{"compound": "B2 TiZn", "space_group": "Pm-3m", "system": "neutral Ti vacancy, 32-atom cell, Zn-rich", "method": "DFT (PBEsol)", "formation energy E_f [eV]": 1.6}
{"compound": "AsGa4N3", "space_group": "P-43m", "system": "neutral vacant arsenic site, 32-atom cell, from the pure elements", "method": "DFT (PBEsol)", "formation energy E_f [eV]": 0.8}
{"compound": "diamond cubic Si", "system": "neutral oxygen interstitial, 32-atom cell, from the pure elements", "method": "vdW-DF-C09", "remark": "doubtful: it includes the strain energy of another functional's geometry", "formation energy E_f [eV]": -2.3}
{"compound": "Al4PdZn", "space_group": "I222", "system": "neutral antisite palladium on the zinc sublattice, under -1.2% of biaxial strain in the (100) plane, 24-atom cell, from the pure elements", "method": "DFT (PBE)", "formation energy E_f [eV]": -1.5}